initially bare RuAl(110), after adsorbing 12.0 Cl per nm², removal of one surface atom as Ru(g), 1.00 nm² cell
functional: r2SCAN+rVV10
remark: not checked against measurements; a rebuilt layer, which a real surface needn't reach; an upper bound; r2SCAN+rVV10's magnetism here may be an artefact
lowest-energy removal cost among the sites examined, any ligands taken off the surface: 6.40 eV

Si0.5Ge0.5(100)(2×1) with one H on each dimer atom and 1.6 HF per nm² adsorbed onto it, removal of one surface atom as GeH2(g), surface unit cell of 1.23 nm²
functional: r2SCAN+rVV10
remark: not checked against measurements; a rebuilt layer, which a real surface needn't reach; an upper bound; one random arrangement of the alloy
lowest-energy removal cost among the sites examined, any ligands taken off the surface: 4.15 eV

surface obtained from bare rutile TiO2(110) by removing 3.5 O per nm² and incorporating 2 Br for every O lost, removal of one surface atom as TiBr4(g), surface unit cell of 1.15 nm²
functional: rev-vdW-DF2//r2SCAN+rVV10
remark: not checked against measurements; an upper bound; sensitive to the slab's thickness
lowest-energy removal cost among the sites examined, any ligands taken off the surface: 2.09 eV

initially bare wurtzite ZnO(10-10) with 6.0 O per 100 Å² each replaced by 2 F, removal of one surface atom as ZnF2(g), surface unit cell of 1.34 nm²
functional: rev-vdW-DF2//r2SCAN+rVV10
remark: not checked against measurements; an upper bound
lowest-energy removal cost among the sites examined, any ligands taken off the surface: 3.38 eV

hydroxylated monoclinic HfO2(-111), with 2.3 terminal OH and 2.3 bridging OH per nm², after adsorbing 3.1 HCl per nm², removal of one surface atom as H2O(g), 1.31 nm² cell
functional: r2SCAN+rVV10
remark: not checked against measurements; a rebuilt layer, which a real surface needn't reach; an upper bound
lowest-energy removal cost among the sites examined, any ligands taken off the surface: 1.35 eV

F-adsorbed Al(110) (θ = 6.7 F/nm², initially adsorbate-free surface), removal of one surface atom as AlF3(g), surface unit cell of 0.90 nm²
functional: RPBE//r2SCAN+rVV10
remark: not checked against measurements; a rebuilt layer, which a real surface needn't reach; an upper bound
lowest-energy removal cost among the sites examined, any ligands taken off the surface: 1.40 eV

AlN(10-10) from a bare start, with 6.5 N per nm² substituted, each by 3 F, removal of one surface atom as AlF3(g), surface unit cell of 0.93 nm²
functional: r2SCAN+rVV10
remark: not checked against measurements; a rebuilt layer, which a real surface needn't reach; an upper bound
lowest-energy removal cost among the sites examined, any ligands taken off the surface: 3.40 eV

O-adsorbed Ru(10-10) (θ = 26.2 O/nm², initially adsorbate-free surface), removal of one surface atom as Ru(g), surface unit cell of 0.92 nm²
functional: r2SCAN+rVV10
remark: not checked against measurements; a rebuilt layer, which a real surface needn't reach; an upper bound; its electronic state is in doubt; r2SCAN+rVV10's magnetism here may be an artefact
lowest-energy removal cost among the sites examined, any ligands taken off the surface: 7.46 eV

Si(111), with one H on each top Si atom, after replacing 5.2 H per nm² by Cl, removal of one surface atom as SiCl4(g), 1.15 nm² cell
functional: HSE06//r2SCAN+rVV10
remark: not checked against measurements; an upper bound
lowest-energy removal cost among the sites examined, any ligands taken off the surface: 6.33 eV

hydroxyl-covered β-Ga2O3(010) (terminal OH: 5.8/nm², bridging OH: 5.8/nm²) after an uptake of 2.9 HCl/nm², removal of one surface atom as H2O(g), surface unit cell of 1.37 nm²
functional: rev-vdW-DF2//r2SCAN+rVV10
remark: not checked against measurements; an upper bound
lowest-energy removal cost among the sites examined, any ligands taken off the surface: 0.46 eV

hydroxylated monoclinic ZrO2(-111), with 4.5 bridging OH per nm², after adsorbing 3.0 HF per nm², removal of one surface atom as ZrF4(g), 1.33 nm² cell
functional: RPBE//r2SCAN+rVV10
remark: not checked against measurements; a rebuilt layer, which a real surface needn't reach; an upper bound
lowest-energy removal cost among the sites examined, any ligands taken off the surface: 4.06 eV

originally bare (0001) face of alpha-Al2O3 after uptake of 2.9 HF molecules per square nanometer, removal of one surface atom as H2O(g), surface unit cell of 1.37 nm²
functional: RPBE//r2SCAN+rVV10
remark: not checked against measurements; an upper bound
lowest-energy removal cost among the sites examined, any ligands taken off the surface: 1.51 eV

α-cristobalite SiO2(101) with 4.9 single silanols per nm², after adsorbing 4.9 HF per nm², removal of one surface atom as SiF4(g), 1.63 nm² cell
functional: RPBE//r2SCAN+rVV10
remark: not checked against measurements; an upper bound
lowest-energy removal cost among the sites examined, any ligands taken off the surface: 4.02 eV

reorganized amorphous Si3N4 surface with NH2 and NH terminations after HCl adsorption to a coverage of 1.7 nm⁻², removal of one surface atom as NH3(g), surface unit cell of 1.16 nm²
functional: r2SCAN+rVV10
remark: not checked against measurements; a rebuilt layer, which a real surface needn't reach; an upper bound; one patch of a glass that a learned potential made
lowest-energy removal cost among the sites examined, any ligands taken off the surface: 2.76 eV

originally bare (010) face of alpha-MoO3 after uptake of 5.4 HF molecules per square nanometer, removal of one surface atom as H2O(g), surface unit cell of 1.29 nm²
functional: RPBE//r2SCAN+rVV10
remark: not checked against measurements; a rebuilt layer, which a real surface needn't reach; an upper bound; the slab may be too thin
lowest-energy removal cost among the sites examined, any ligands taken off the surface: 0.60 eV

initially bare NiAl(110), after adsorbing 26.0 F per nm², removal of one surface atom as AlF3(g), 0.92 nm² cell
functional: RPBE//r2SCAN+rVV10
remark: not checked against measurements; a rebuilt layer, which a real surface needn't reach; an upper bound
lowest-energy removal cost among the sites examined, any ligands taken off the surface: 0.81 eV